| compound | space group | system | functional | result |
|---|---|---|---|---|
| SrAu2Ga2 | P4/nmm | r2SCAN structure | r²SCAN with spin–orbit coupling | ballistic conductance per area (across the (001) plane) 0.251 ×10¹⁵ S/m²; ballistic conductance per area (across the (100) plane) 0.604 ×10¹⁵ S/m²; ballistic conductance per area (across the (110) plane) 0.583 ×10¹⁵ S/m²; ballistic conductance per area (across the (101) plane) 0.576 ×10¹⁵ S/m²; ballistic conductance per area (across the (111) plane) 0.570 ×10¹⁵ S/m² |
| Li2PdGa | F-43m | r2SCAN structure | r²SCAN | ballistic conductance per area (across the (001) plane) 0.935 ×10¹⁵ S/m²; ballistic conductance per area (across the (110) plane) 0.887 ×10¹⁵ S/m²; ballistic conductance per area (across the (111) plane) 0.904 ×10¹⁵ S/m² |